hexagonal ScAl2B6 (scandium aluminum boride) (P6/mmm), neutral vacant B site, simulation box of 54 atoms by HSE06 => density of states within about 0.4 eV of the Fermi level 0.149 states/eV per atom
tetragonal BCl2H8InNa4O8 (P-4m2) by SevenNet-l3i5 (machine-learned potential) => volume 12 Å³ per atom